| Crystal | Case | Method | Remark | Energy (enthalpy) relative to Ab Bc stacking [meV per unit cell] | vdW gap d_vdW (atomic plane to atomic plane) [angstrom] |
|---|---|---|---|---|---|
| a parallel bilayer of BN in Ab Ab stacking | under a vertical pressure of 1 GPa, sites lettered from the bottom, anions in capitals | rev-vdW-DF2 | not checked against measurements; sensitive to the choice of valence shells | 35.19 | 3.459 |